| Crystal | Symmetry | Case | Method | Remark | Orientationally averaged effective hole mass (harmonic average) [m_0] |
|---|---|---|---|---|---|
| Ga4Al3As7 | R3 | 6 GPa | SOGGA | - | 0.188 |
| BaAg2SnSe3Te | P1 | - | MS2 | - | 0.348 |
| C6H12N2PdS4 | P-1 | 4.5 GPa | EV93 | - | 2.352 |
| C16H12Te2 | P21 | - | DFT (LDA) | doubtful | 2.844 |